First-principles data

| Formula | Symmetry | Case | Functional | Density of states within about 0.4 eV of the Fermi level [states/eV per atom] | Spin polarisation near the Fermi level [%] | Net spin moment of the cell [μB] | Largest spin moment on one atom [μB] |
|---|---|---|---|---|---|---|---|
| Y2RuFe3 | #194 | Zr_Y center, 1 out of 12 | PBEsol | 1.065 | -17.02 | 28.04 | 1.849 |